Compound	Space group	System	Method	Remark	Result
θ-Al₂Cu	-	substitutional Zr impurity at the Al site (Zr_Al), 25% Zr-doped	r²SCAN	-	density of states within about 0.4 eV of the Fermi level 0.454 states/eV per atom
CaPdGa2Ge	I4mm	neutral Ca-on-Pd antisite, 25-atom cell, from the pure elements	r²SCAN+rVV10	-	defect formation energy 2.71 eV
KN3	R-3m	(10-10) surface, 10.7 Å film	PET-OMat-S (machine-learned potential)	-	surface energy 0.31 J/m2
monoclinic MgZn₅S₃Se₃	Cm, #8	-	r²SCAN	-	lattice constant a 14.59 Å; lattice constant b 3.940 Å; lattice constant c 9.385 Å
tetragonal FeRh₄	I4/mmm, #139	substitutional Co impurity at the Fe site (Co_Fe), sublattice concentration 1/5	r²SCAN	not the ground state	lattice constant a 2.695 Å; lattice constant c 18.57 Å; mean distance from the doped site to its 12 nearest neighbours 2.614 Å; change in volume per atom -0.268 %
monoclinic MgZn₇S₅Se₃	Cm, #8	-	EV93	-	calculated widest gap near the Fermi level 2.456 eV; calculated gap between filled and empty levels 2.456 eV
tetragonal Nb₄WGe₃	I4/mcm, #140	-	PBEsol	-	elastic constant C33 369.8 GPa; elastic constant C44 90.25 GPa; Poisson's ratio (Hill average) 0.274; longitudinal speed of sound in a polycrystal 5.975 km/s; transverse speed of sound in a polycrystal 3.336 km/s; elastic Debye temperature 438.6 K
tetragonal RuCu₄Ni₄	I4/mmm, #139	-	PBEsol	-	density of states within about 0.4 eV of the Fermi level 1.141 states/eV per atom; spin polarisation near the Fermi level -34.74 %; shear modulus (Hill average) 77.76 GPa; Young's modulus (Hill average) 207.3 GPa; elastic constant C11 340.6 GPa; elastic constant C12 110.2 GPa
orthorhombic Cd₂SSe (001)	Pmmn, #59	film 7.8 angstroms in thickness	MS-PBEl	-	calculated smallest direct gap 0.287 eV
triclinic Sn₂Ge₂Si₃	P1, #1	substitutional As impurity at the Si site (As_Si) (site 5 of 6), sublattice concentration 1/12	PET-OMat-S (machine-learned potential)	-	substitution energy 0.06 eV
tetragonal CdHg₂ZnTe₄	P4̄m2, #115	-	r²SCAN+rVV10	-	calculated widest gap near the Fermi level 0.393 eV; calculated gap between filled and empty levels 0.393 eV
CuZn2GaTe4	I-42m	Bi substituting for Te, 1 in 16	r²SCAN	-	substitution energy 1.65 eV
tetragonal Sr₂RuPt₃Ge₄	P4̄m2, #115	neutral Pt vacancy (V_Pt) (5-fold site), 30-atom cell, μ_i = μ_i(pure element)	PBEsol	-	defect formation energy 1.85 eV
rhombohedral Sc₈As₃Te₄S	R3̄m, #166	neutral Sc vacancy (V_Sc) (next to 3 As and 3 Te), 32-atom cell, μ_i = μ_i(pure element)	PET-MAD-S 1.6 (machine-learned potential)	-	defect formation energy 2.06 eV
monoclinic Ti₂TaW₂Mo₄ (100)	C2/m, #12	film 12.7 angstroms in thickness	HSE06	-	density of states within about 0.2 eV of the Fermi level 0.662 states/eV per atom
Ag2HfCl6	P-31m	sheet, 1 layer	HSE06+D3	-	ionization energy 7.93 eV
Rb4K2Fe2O5	Cm	neutral O vacancy (site 3 of 3), 26-atom cell, from the pure elements	r²SCAN	doubtful	defect formation energy 5.13 eV
hexagonal MgPtSn (101̄0)	P6̄2m, #189	film 10.7 angstroms in thickness	r²SCAN+D3(BJ)	-	surface energy 1.46 J/m2
stannite Cu2HgSiTe4	I-42m	Bi substituting for Cu, 1 in 8	HSE06	-	calculated widest gap near the Fermi level 0.446 eV; calculated gap between filled and empty levels 0.000 eV
triclinic Hf₂Zr₁₆Zn₃N₃	P1̄, #2	two solute atoms far from each other	HSE06	-	density of states within about 0.4 eV of the Fermi level 0.600 states/eV per atom
orthorhombic PuOsB₄	Cmmm, #65	substitutional Ru impurity at the Os site (Ru_Os), sublattice concentration 1/4	HSE06	not the ground state; doubtful: it includes the strain energy of another functional's geometry	substitution energy -0.42 eV
tetragonal Cu₂BiInSe₄	I4̄2m, #121	substitutional Sb impurity at the Bi site (Sb_Bi), sublattice concentration 1/4	r²SCAN	-	substitution energy 0.55 eV
monoclinic YBiMo₂N₆	C2/c, #15	-	HSE06	-	onset of strong absorption (10 per μm) 2.879 eV; reflectance at 589 nm 27.18 %; refractive index at 589 nm 3.179; extinction coefficient at 589 nm 0.000; refractive index at 193 nm 2.476; extinction coefficient at 193 nm 1.939
tetragonal V₅Se₄ (110)	I4/m, #87	film 6.5 angstroms in thickness	r²SCAN	doubtful	work function 3.75 eV